Calculated properties

| Crystal | Symmetry | System | Functional | Remark | Result |
|---|---|---|---|---|---|
| ferroelectric LiNbO3 | R3c | (11-20) surface, 5.2 Å film | PBE | - | mean nearest-neighbor separation 1.878 angstrom; film thickness (nucleus to nucleus) 4.408 angstrom; min. internuclear distance 1.781 angstrom |
| TiCo | - | film, in (110) orientation,, thickness ≈ 8 Å, Ga substituted for the outermost Ti | PBEsol | - | mean nearest-neighbor separation 2.434 angstrom; thickness t measured between outermost atomic centres 6.142 angstrom; distance from a substituted site to the nearest host atom in the film 2.543 angstrom |
| RhPt2 | P-3m1 | (0001) slab, 20.4 Å thin film | PBE | - | mean nearest-neighbor separation 2.741 angstrom; film thickness (nucleus to nucleus) 18.02 angstrom; min. internuclear distance 2.730 angstrom |
| In | Im-3m | (111) surface, 15.1 Å film | PBEsol | doubtful: the k-mesh, or the interpolation on it, may be too coarse | mean nearest-neighbor separation 3.113 angstrom; film thickness (nucleus to nucleus) 13.03 angstrom; min. internuclear distance 3.048 angstrom |
| RuPt | Pmn21 | (100) surface, 4.1 Å film | r²SCAN | - | mean nearest-neighbor separation 2.470 angstrom; film thickness (nucleus to nucleus) 2.864 angstrom; min. internuclear distance 2.364 angstrom |
| B2 FeCo | Pm-3m | (110) slab, 5.9 Å thin film | PBEsol | - | mean nearest-neighbor separation 2.389 angstrom; film thickness (nucleus to nucleus) 3.988 angstrom; min. internuclear distance 2.349 angstrom |
| CSi3 | R3m | (11-20) surface, 5.1 Å film | PBEsol | - | mean nearest-neighbor separation 1.977 angstrom; film thickness (nucleus to nucleus) 4.491 angstrom; min. internuclear distance 1.806 angstrom |
| AlB2-type VB2 | P6/mmm | (11-20) surface, 9.0 Å film | PBE | - | mean nearest-neighbor separation 1.900 angstrom; film thickness (nucleus to nucleus) 7.526 angstrom; min. internuclear distance 1.689 angstrom |